Computed values

Crystal, Symmetry, System, Functional, Remark, Heat of formation [eV/atom], measured
tetragonal germanium phosphide, I4mm, -, PBEsol, -, 0.0, "GeP (C2/m): formation enthalpy = -21 kJ/mol, or -0.11 eV/atom (298.15 K)"
orthorhombic WB₄ (tungsten tetraboride), Immm, -, RPA@r2SCAN, -, -0.1, -
B19′ NiTi, -, -, PET-OMat-S (machine-learned potential), -, -0.4, NiTi (phase not stated): formation enthalpy = -67.8 kJ/mol
monoclinic ordered HfZr₀.₅Ti₀.₅N, Pm, 1/1 superlattice, r²SCAN, -, -1.3, -
tetragonal Sc₂NiPd, P4/mmm, 1/1 superlattice, RPA@r2SCAN, doubtful: it includes the strain energy of another functional's geometry, -0.7, -
Nb3In, Pm-3n, -, SevenNet-0 (machine-learned potential), -, 0.0, -
hexagonal TaMoC₂, P6̄m2, 2/2 superlattice, MS-PBEl, doubtful: it includes the strain energy of another functional's geometry, -0.1, -
2H delafossite silver aluminate, -, -, RPA@r2SCAN, -, -2.2, -
orthorhombic GdYRu₂Pd₂, Imm2, 1/1 superlattice, PBEsol, -, -0.5, -
monoclinic ordered Mo₀.₅W₀.₅Si₀.₅Ge₁.₅, Cm, 2/2 superlattice, PBEsol, -, -0.2, -
rhombohedral Sc₃InSe₃S₃, R3, 2/2 superlattice, r²SCAN, -, -1.7, -
RbKCu2C4, Pmmm, 2 + 2 superlattice, PET-OMat-S (machine-learned potential), -, 0.2, -